Simulation summary

hexagonal TaSn2(0001) [P6222], 9.8 Å thin film by HSE06 hybrid DFT (remark: doubtful: it includes the strain energy of another functional's geometry) -> surface energy 1.43 J/m²
orthorhombic ScRh6Ga5(010) [Cmmm], 6.4 Å thin film by r2SCAN+SOC -> surface energy 1.62 J/m²